* amorphous-phase InGaZnO4, O atom (bonded to 2 In, 1 Ga and 1 Zn; 3.19 Å from the defect) at an O vacancy holding two H (charge 0; as two H on metals; the missing O was bonded to 3 In and 1 Zn; nearest metals In at 2.1 Å, In at 2.3 Å, Zn at 2.3 Å, In at 2.4 Å and Zn at 2.9 Å): r²SCAN (remark: not checked against measurements; a learned potential made the glass; includes a lasting rearrangement of the glass; with the core hole its sign may differ) initial-state O 1s binding-energy shift (relative to its element's mean in the defect-free film) 0.46 eV, initial-state O 1s binding-energy shift (relative to the same atom without the defect) 0.22 eV